Simulation summary

With DFT (r2SCAN), we obtain for LiNO3 in R-3c a ∂E_g/∂p of 11.8 meV/GPa, a calculated ∂E_g/∂(ln V) of -0.53 eV, a calculated change in the smallest direct energy gap per unit volumetric strain of -0.34 eV and a bulk modulus of 45.3 GPa. In the lab, LiNO3 (R-3c) shows a bulk modulus of 40 GPa.
With r2SCAN+rVV10, we obtain for Hg3BeTe4 in P-43m a ∂E_g/∂p of 79.5 meV/GPa, a calculated ∂E_g/∂(ln V) of -3.75 eV, a calculated change in the smallest direct energy gap per unit volumetric strain of -3.75 eV and a bulk modulus of 47.2 GPa.
With r2SCAN+rVV10, we obtain for Ba2Se3S in P1 a ∂E_g/∂p of -28.7 meV/GPa, a calculated ∂E_g/∂(ln V) of 1.02 eV, a calculated change in the smallest direct energy gap per unit volumetric strain of 0.75 eV and a bulk modulus of 35.5 GPa.
With r2SCAN+rVV10, we obtain for Cs3TeSe in P-6 a ∂E_g/∂p of -83.6 meV/GPa, a calculated ∂E_g/∂(ln V) of 1.21 eV, a calculated change in the smallest direct energy gap per unit volumetric strain of 0.93 eV and a bulk modulus of 14.5 GPa.
With DFT (r2SCAN), we obtain for T-La2CuO4 in I4/mmm a ∂E_g/∂p of 1.2 meV/GPa, a calculated ∂E_g/∂(ln V) of -0.19 eV, a calculated change in the smallest direct energy gap per unit volumetric strain of -0.30 eV, a log-log slope of magnetic moment versus volume of 0.42 and a bulk modulus of 162 GPa. As measured, La2CuO4 (orthorhombic, Cmce) has a bulk modulus of 135 GPa (powder, neutron diffraction).
With r2SCAN+U, we obtain for Ni4GeVO8 in I-4m2 a ∂E_g/∂p of 0.3 meV/GPa, a calculated ∂E_g/∂(ln V) of -0.06 eV, a calculated change in the smallest direct energy gap per unit volumetric strain of -0.48 eV, a log-log slope of magnetic moment versus volume of 0.12 and a bulk modulus of 204 GPa.
With r2SCAN+rVV10, we obtain for Bi2ZnTiO6 in Cm a ∂E_g/∂p of -66.8 meV/GPa, a calculated ∂E_g/∂(ln V) of 4.66 eV, a calculated change in the smallest direct energy gap per unit volumetric strain of 3.46 eV and a bulk modulus of 69.7 GPa.
Calculations on LiAcBe2H8 in P-3 with DFT (r2SCAN) yield a ∂E_g/∂p of -17.7 meV/GPa, a calculated ∂E_g/∂(ln V) of 0.41 eV, a calculated change in the smallest direct energy gap per unit volumetric strain of 0.08 eV and a bulk modulus of 23.1 GPa.